Calculated properties

compound; space group; system; functional; remark; result
P42/nmc tetragonal Hf0.5Zr0.5O2 containing 3.12% barium and 6.25% tantalum on the metal sites; -; fully relaxed Zr15Hf14Ta2BaO64 supercell, one special quasi-random structure; HSE06; "the same calculation in r2SCAN+rVV10 missed its lab check; the tetragonal cell is distorted, and is tetragonal only on average"; "mean static permittivity (at fixed strain) 42.2; lowest principal static permittivity (at fixed strain) 19.1; middle principal static permittivity (at fixed strain) 46.7; highest principal static permittivity (at fixed strain) 60.8"
H2S/zb-ZnS(110) (one molecule per top-layer Zn, 1/3 dissociated into SH and H); -; band of the symmetric S-H stretch of hydrogen-bonded SH2 bonded to Zn (one mode per cell) at the reacting site after the step S-H* + MoO2Cl2 → S-MoO2Cl* + HCl, 1.2 nm² supercell; PBEsol; the product may have lower forms; mean length of the stretching bonds 1.400 Å
the aqueous cleavage of the Si-O bond of Si(OH)2F-OSiH3 (a cluster model of SiO2) by water; -; 1 further explicit water, in pure water, associative path; ωB97M-V/SMD//B3LYP-D4; this method missed its lab check; "Gibbs energy of the reactant complex relative to the separated reactants (25 °C) 8.4 kJ/mol; Gibbs energy of the first transition state relative to the separated reactants (Si-O forms, 25 °C) 37.9 kJ/mol; Gibbs energy of the first intermediate relative to the separated reactants (adduct, 25 °C) 36.7 kJ/mol; Gibbs energy of the second transition state relative to the separated reactants (2 H transfers, 25 °C) 80.7 kJ/mol; Gibbs energy of the product complex relative to the separated reactants (25 °C) 26.2 kJ/mol"
amorphous GaZnO_x (Ga/Zn = 1/2); -; "O atom (bonded to 1 Ga and 3 Zn; 2.83 Å from the defect) at interstitial H (charge -1; as H on metal; nearest metals Zn at 1.6 Å, Zn at 1.6 Å, Ga at 3.0 Å, Zn at 3.5 Å and Zn at 3.6 Å)"; r2SCAN; "not checked against measurements; a learned potential made the glass; usually not the lowest form at this charge; includes a lasting rearrangement of the glass; without the cell's charged background, about 0.2 eV higher per unit of positive charge; with the core hole its sign may differ"; "initial-state O 1s binding-energy shift (relative to its element's mean in the defect-free film) -0.47 eV; initial-state O 1s binding-energy shift (relative to the same atom without the defect) -0.06 eV"
the gas-phase ligand exchange BBr3 + AlI3 → BBr2I + AlBrI2; -; -; r2SCAN-D4//ωB97X-D3(BJ); not checked against measurements; reaction enthalpy at 298 K 5.7 kJ/mol
homogeneous gas reaction in which AlH(C2H5)(CH3) and Zn(C2H5)2 swap ligands to yield AlH(C2H5)2 and Zn(C2H5)(CH3); -; -; collision-limit rate theory on r2SCAN-D4//ωB97X-D3(BJ); "not checked against measurements; no saddle was found, and the real rate may be far lower"; "log10 of an upper bound on the rate constant in cm³ molecule⁻¹ s⁻¹ (100 °C, high-pressure limit) -9.9; log10 of an upper bound on the rate constant in cm³ molecule⁻¹ s⁻¹ (200 °C, high-pressure limit) -9.8; log10 of an upper bound on the rate constant in cm³ molecule⁻¹ s⁻¹ (300 °C, high-pressure limit) -9.8; log10 of an upper bound on the rate constant in cm³ molecule⁻¹ s⁻¹ (400 °C, high-pressure limit) -9.8"
aluminum nitride; P6_3mc, No. 186; Al PKA, wurtzite (B4), 4-fold coordinated by N, 192-atom box at 0 K, initial momentum tilted about 3° from [0001] and 3° from the bond vector toward a neighbor, with the N atom 1.9 Å ahead lying 0.1 Å off the recoil axis; r2SCAN molecular dynamics; not checked against measurements; "threshold displacement energy (for any lasting damage) 102 eV; threshold displacement energy (for a Frenkel pair, not necessarily of the struck atom) 102 eV"
interstitial O in amorphous Ga-Zn oxide (Ga:Zn = 5:1); -; -; DD-PBE0; "a learned potential made the glass; not checked against measurements; a lower hop is often missed"; standard deviation over sites of the lowest single-hop barrier (charge -2, the spare oxide ion moves on) 0.34 eV
the aqueous cleavage of the Ge-Ge bond of Ge(OH)-Ge at a corner of a ten-atom cage cut from germanium and capped with H, as on a (111) face (a cluster model of germanium) by water; -; 3 further explicit waters, in pure water, associative path; LC-ωPBE-D3(BJ)/SMD//B3LYP-D4; "this method missed its lab check; no saddle was found, so a constrained structure stands in for it; in ωB97M-V/SMD it lies below a neighboring minimum, so is no barrier from that side"; Gibbs energy of the second transition state relative to the separated reactants (Ge-Ge breaks, 25 °C) 158.1 kJ/mol
alpha-quartz germanium oxide; -; oxygen-site vacancy paired with a germanium-site vacancy (V_O–V_Ge), charge +1, spin 1/2, about C1 symmetry, nucleus: O with 1 Ge at 1.77 Å, with the most spin; r2SCAN on HSE06 geometries; -; "quadrupole coupling eQVzz/h of ¹⁷O -14.2 MHz; net spin on the atom (in its Voronoi cell) 0.938 electrons"
wet-etch step in which aqueous H3O⁺ breaks the Si-Cl bond of Si(SiH3)3-Cl (a model cluster for silicon previously etched with a halogen) by acid hydrolysis; -; no-adduct direct mechanism, +1 explicit H2O, 1 M etchant; ωB97M-V/SMD//B3LYP-D4; "this method missed its lab check; no saddle was found, so a constrained structure stands in for it; with so few waters the separated reactants lie too high, so the etchant seems too reactive"; Gibbs energy of the transition state relative to the separated reactants (Si-O forms and Si-Cl breaks, 25 °C) 116.0 kJ/mol
cubic yttrium(III) oxide; -; zirconium replacing yttrium paired with silicon replacing yttrium (Zr_Y–Si_Y), most stable geometry for each charge state; r2SCAN; "the pair may not be bound; its two charges lie on unlike sites or axes; not checked against measurements"; "transition level above valence band (+2/0) 3.60 eV; pressure coefficient of the transition level's height above the valence band (+2/0) 29 meV/GPa; pressure coefficient of the transition level's depth below the conduction band (+2/0) -2 meV/GPa"
nitrided SiO2 on Si(001); -; "regular Si-Si bond with added O (charge 0; 1.1 Å into the Si from the interface; nearest its centre are O at 0.2 Å, Si at 1.6 Å and Si at 1.6 Å) in a stack"; PBEsol on HSE06 geometries; "atoms' shifts narrowly missed their lab check; one small model of the interface"; "initial-state Si 2p binding-energy shift caused by the defect (one atom 3.2 Å from the defect's centre) 0.10 eV; initial-state Si 2p binding-energy shift caused by the defect (one atom 3.3 Å from the defect's centre) 0.10 eV; initial-state Si 2p binding-energy shift caused by the defect (mean over 2 atoms 3.4 Å from the defect's centre) 0.05 eV; initial-state Si 2p binding-energy shift caused by the defect (one atom 3.8 Å from the defect's centre) 0.01 eV; initial-state O 1s binding-energy shift caused by the defect (one atom 4.0 Å from the defect's centre) 0.00 eV; initial-state N 1s binding-energy shift caused by the defect (one atom 4.0 Å from the defect's centre) 0.01 eV"
HZO; Pc, No. 7; tantalum replacing hafnium paired with aluminum replacing zirconium (Ta_Hf–Al_Zr), polar orthorhombic, layer-by-layer Hf/Zr ordering on (001), defect charge -2; r2SCAN; such values missed their lab check, which had only other elements; "initial-state Zr 3d binding-energy shift from the perfect crystal (one atom 2.9 Å from the defect's centre) -1.05 eV; initial-state Zr 3d binding-energy shift from the perfect crystal (one atom 4.5 Å from the defect's centre) -0.52 eV"
TS for gas-phase activation of NH3 by IrH(PF3)3 via oxidative addition to form IrH2(NH2)(PF3)3; -; along the triplet reaction coordinate; ωB97X-D3(BJ); -; "N-H distance (breaking bond) 1.49 Å; N-H Mayer bond order (breaking bond) 0.39; Ir-N distance (forming bond) 2.14 Å; Ir-N Mayer bond order (forming bond) 0.43; Ir-H distance (forming bond) 1.73 Å; Ir-H Mayer bond order (forming bond) 0.50"
amorphous In-Ga-Zn oxide (In:Ga:Zn = 3:2:1); -; "O atom (neighbours In at 2.01 Å (which has 5 O), In at 2.11 Å (5 O), In at 2.19 Å (5 O); 2.63 Å from the defect) at an O vacancy (charge +2; the missing O was bonded to 3 In and 1 Ga; nearest metals In at 2.3 Å, In at 2.4 Å, Ga at 2.4 Å, In at 2.5 Å and Ga at 3.7 Å)"; r2SCAN with a full core hole; "such values missed their lab check; a learned potential made the glass"; "shift of the onset of the O K-edge absorption (relative to the same atom without the defect) -1.42 eV; shift of the centroid of the O K-edge absorption (relative to the same atom without the defect) -0.15 eV"